Simulation summary

r2SCAN on HSE06 geometries predicts that the Mn_Al defect in aluminum nitride AlN (charge 0, spin 2, about C3v symmetry, nucleus: Al with 4 N at 1.89 to 1.90 Å, 3.06 Å from the atom with the most spin, mean of 3 alike) has a quadrupole coupling constant CQ(²⁷Al) of 1.80 MHz and an integrated spin magnetization in the atom's Voronoi volume of 0.003 electrons.